{"compound": "YSc₂N₃", "space_group": "P-3m1", "system": "neutral yttrium monovacancy (V_{Y}), 24-atom cell, μi = μi(pure element)", "method": "PET-MAD-S 1.6 (machine-learned potential)", "formation energy [eV]": 8.21}
{"compound": "In₂Au", "space_group": "P4/nmm", "system": "neutral indium monovacancy (V_{In}) (next to 1 Au and 12 In), In-rich limit, 24-atom supercell", "method": "PBE", "formation energy [eV]": 0.34}
{"compound": "ordered Sn₀.₅Ge₀.₅O₂", "space_group": "Pnc2", "system": "neutral antisite germanium on the tin sublattice (Ge_{Sn}), 24-atom cell, μi = μi(pure element)", "method": "r2SCAN", "remark": "doubtful: it includes the strain energy of another functional's geometry", "formation energy [eV]": 0.43}
{"compound": "NaTl-type GaLi", "system": "neutral gallium monovacancy (V_{Ga}), Li-rich limit, 32-atom supercell", "method": "MS2", "remark": "doubtful", "formation energy [eV]": 0.03}
{"compound": "TaGe₂", "space_group": "P3₂12", "system": "neutral interstitial hydrogen atom (Hᵢ), Ge-rich limit, 27-atom supercell", "method": "PET-MAD-S 1.6 (machine-learned potential)", "formation energy [eV]": 0.95}
{"compound": "Mg3CdCu8", "space_group": "P-4m2", "system": "neutral Cu-on-Mg antisite (next to 12 Cu and 4 Mg), 24-atom cell, from the pure elements", "method": "r2SCAN", "formation energy [eV]": 0.85}
{"compound": "TaSiC₂", "space_group": "P6₃mc", "system": "neutral tantalum monovacancy (V_{Ta}), 32-atom cell, μi = μi(pure element)", "method": "PBEsol", "formation energy [eV]": 3.82}
{"compound": "Sc₂Y₂Si₃", "space_group": "P-6m2", "system": "neutral interstitial silicon (Siᵢ), 28-atom cell, μi = μi(pure element)", "method": "LDA", "remark": "doubtful: it includes the strain energy of another functional's geometry", "formation energy [eV]": -1.02}
{"compound": "B20 CrSi", "system": "neutral antisite silicon on the chromium sublattice (Si_{Cr}), Si-rich limit, 32-atom supercell", "method": "r2SCAN", "remark": "doubtful: it includes the strain energy of another functional's geometry", "formation energy [eV]": 0.91}
{"compound": "Au5Sn", "space_group": "R32", "system": "neutral Sn-on-Au antisite (next to 9 Au and 3 Sn), 24-atom cell, Sn-rich", "method": "PBE", "remark": "doubtful", "formation energy [eV]": 0.31}
{"compound": "ordered Sn₀.₅Si₀.₅O₂", "space_group": "Cmmm", "system": "neutral antisite tin on the silicon sublattice (Sn_{Si}), 24-atom cell, μi = μi(pure element)", "method": "LAK", "remark": "doubtful: it includes the strain energy of another functional's geometry", "formation energy [eV]": 2.46}
{"compound": "Ti6CN5", "space_group": "P-1", "system": "neutral N vacancy (site 3 of 3), 24-atom cell, from the pure elements", "method": "r2SCAN+D3(BJ)-ATM", "remark": "doubtful: it includes the strain energy of another functional's geometry", "formation energy [eV]": 3.29}
{"compound": "ordered Ge₀.₁₂₅Si₀.₈₇₅", "space_group": "P1", "system": "neutral silicon monovacancy (V_{Si}) (site 3 of 7), Ge-rich limit, 32-atom supercell", "method": "PBE", "remark": "doubtful: it includes the strain energy of another functional's geometry", "formation energy [eV]": 2.69}
{"compound": "AlGaAu", "space_group": "R-3m", "system": "neutral gallium monovacancy (V_{Ga}), 24-atom cell, μi = μi(pure element)", "method": "PBEsol", "remark": "doubtful", "formation energy [eV]": 1.33}
{"compound": "TiPt3SSe7", "space_group": "Pm", "system": "neutral Se vacancy (site 6 of 7), 24-atom cell, from the pure elements", "method": "rev-vdW-DF2", "remark": "doubtful: it includes the strain energy of another functional's geometry", "formation energy [eV]": 1.73}
{"compound": "Ga4AlAs5", "space_group": "R3m", "system": "neutral As vacancy (site 2 of 5), 30-atom cell, from the pure elements", "method": "MS2", "remark": "doubtful: it includes the strain energy of another functional's geometry", "formation energy [eV]": 3.68}
{"compound": "Ta₅Zr₂C₇", "space_group": "C2/m", "system": "neutral carbon monovacancy (V_{C}) (site 2 of 4), 28-atom cell, μi = μi(pure element)", "method": "r2SCAN", "formation energy [eV]": 0.80}
{"compound": "magnesite (MgCO₃)", "system": "neutral carbon monovacancy (V_{C}), 40-atom cell, μi = μi(pure element)", "method": "PET-OMat-S (machine-learned potential)", "formation energy [eV]": 9.74}
{"compound": "Ni₃Co₃MoTa", "space_group": "Amm2", "system": "neutral antisite tantalum on the cobalt sublattice (Ta_{Co}) (site 1 of 2), 32-atom cell, μi = μi(pure element)", "method": "r2SCAN", "remark": "doubtful: it includes the strain energy of another functional's geometry", "formation energy [eV]": 1.33}
{"compound": "Y2O3", "space_group": "R-3c", "system": "neutral H interstitial, 30-atom cell, O-rich", "method": "LDA", "remark": "doubtful: it includes the strain energy of another functional's geometry", "formation energy [eV]": 1.87}
{"compound": "HfTi₂CN₂", "space_group": "Imm2", "system": "neutral hafnium monovacancy (V_{Hf}), 30-atom cell, μi = μi(pure element)", "method": "PET-OMat-S (machine-learned potential)", "formation energy [eV]": 4.60}
{"compound": "ordered WS₁.₇₅Te₀.₂₅", "space_group": "P3m1", "system": "neutral sulfur monovacancy (V_{S}) (site 7 of 7), 36-atom cell, μi = μi(pure element)", "method": "PET-OMat-S+D3(BJ) (machine-learned potential)", "formation energy [eV]": 3.74}
{"compound": "Ti₃TaSi₄", "space_group": "Pmmm", "system": "neutral tantalum monovacancy (V_{Ta}), 32-atom cell, μi = μi(pure element)", "method": "PET-MAD-S 1.6 (machine-learned potential)", "formation energy [eV]": 1.26}
{"compound": "Li₃SbTe₄", "space_group": "P-43m", "system": "neutral lithium monovacancy (V_{Li}), 32-atom cell, μi = μi(pure element)", "method": "PBE+D3(BJ)", "remark": "doubtful: it includes the strain energy of another functional's geometry", "formation energy [eV]": 2.70}